Calculated properties

At the G0W0@HSE06 (with r²SCAN's spin-orbit coupling added) level, Y3Ga5O12 in Ia-3d (start: HSE06) shows a minimum direct G0W0 band gap with spin-orbit coupling (HSE06 starting point) of 6.49 eV and a G0W0+SOC offset of the lowest direct gap above the band gap (HSE06 starting point) of 0.00 eV.
At the PBE0 level, La2Si3O9 in #176 shows a calculated energy band gap of 7.01 eV.
According to r2SCAN, Os3Si7(111) surface in #229 has an electron work function of 4.89 eV.
When BiOBr (P4/nmm) is measured, the density is 8.08 g/cm³ (tetragonal, 298 K). According to rev-vdW-DF2, tetragonal BiOBr has a theoretical density of 7.94 g/cm^3 and an energy above the convex hull of competing phases of -89 meV per atom.
According to Boltzmann equation in the hybrid HSE06, Sr2ScSbO6 in #14 (temperature: 300) has an average lattice thermal conductivity at room temperature from the Boltzmann transport equation (HSE06) of 3.64 W/(m K), a phonon thermal conductivity κph in the direction where it is lowest, from the Boltzmann equation with HSE06 at room temperature of 3.53 W/(m K), a HSE06 Boltzmann-transport lattice thermal conductivity anisotropy (highest/lowest direction) at room temperature of 1.08, a phonon ⟨Γ/ω⟩ at room temperature (HSE06, BTE) of 2.48 % and a proportion of lattice thermal conductivity due to interband phonon tunnelling at room temperature (Boltzmann transport, HSE06) of 13.66 %.
According to r²SCAN+rVV10, ScInTe3 in #160 (temperature: 300) has a largest eigenvalue of κ_lat (r2SCAN, phonon BTE, T = 300 K) of 5.61 W/(m K), an average lattice thermal conductivity κL at room temperature without isotope scattering (Boltzmann transport equation, r2SCAN) of 4.24 W/(m K), a proportion of heat-carrying phonon scattering due to four-phonon interactions in an r2SCAN BTE calculation at room temperature of 11.0 %, a mean free path above which phonons carry half of the heat at room temperature (Boltzmann transport, r²SCAN) of 39.2 nm, a κL along a at room temperature (BTE, r2SCAN) of 5.61 W/(m K) and a lattice thermal conductivity along the b axis at room temperature (BTE, r2SCAN) of 5.61 W/(m K).
At the r2SCAN level, β-Ca2SiO4(10-1) surface in #14 shows an ionization potential (IP) of 6.10 eV.
At the r2SCAN level, BaTi2O5 in #5 (temperature: 100) shows a largest eigenvalue of κ_lat (r2SCAN, phonon BTE, T = 100 K) of 9.31 W/(m K), an average lattice thermal conductivity κL at 100 K without isotope scattering (Boltzmann transport equation, r2SCAN) of 8.67 W/(m K), a proportion of heat-carrying phonon scattering due to four-phonon interactions in an r2SCAN BTE calculation at 100 K of 3.7 %, a mean free path above which phonons carry half of the heat at 100 K (Boltzmann transport, r²SCAN) of 210.9 nm, a κL along a at 100 K (BTE, r2SCAN) of 8.95 W/(m K) and a lattice thermal conductivity along the b axis at 100 K (BTE, r2SCAN) of 9.09 W/(m K).
According to Boltzmann equation in r²SCAN+U, Li4V3OF11 in #1 has an off-diagonal share of the phonon thermal conductivity at room temperature in an r2SCAN+U BTE calculation of 39.00 % and a mean phonon Γ/ω at room temperature (r2SCAN+U BTE) of 5.60 %.
According to r2SCAN, MgSn2O5 in #63 has a largest eigenvalue of κ_lat (r2SCAN, phonon BTE, T = 300 K) of 11.81 W/(m K).
At the PBEsol, with HSE06's band energies level, rock-salt BaPo shows an acoustic scattering fraction of the p-type resistivity ρac/ρ (nearest 5%) of 0.00 %, a momentum scattering time of holes of 16 fs, a mobility of holes along the most favourable axis, computed using full matrix elements of 71 cm²/(V s), a p-type Seebeck coefficient magnitude predicted by that model for 10¹⁸ carriers/cm³ of 420 μV/K, a HSE06 valence-band density-of-states mass of 0.59 m0 and a hole mobility weighted by the density-of-states effective mass to the power 3/2 of 32 cm²/(V s).
According to r²SCAN+rVV10, Ba2Mn2As2O in P63/mmc has a bulk modulus of 58 GPa.